| Compound | Case | Method | Remark | Isotropic hyperfine constant a_iso of iridium-193 [MHz] |
|---|---|---|---|---|
| cubic In₂O₃ | substitutional iridium on the indium site (Ir(In)), charge +2, spin 1, on the In site with 6 O at a mean 2.18 Å, about Ci symmetry, nucleus: Ir with 6 O at 1.90 to 2.02 Å, part of the defect and with the most spin | HSE06 | transition-metal guests' couplings missed their lab check; much of the isotropic part may be the PAW potential's error; the PAW potential made test molecules' isotropic parts too large; the orbital term is left out, and may be large; the isotropic part lacks core polarization; in a test radical the isotropic part was over 25% off the all-electron value | -71.9 |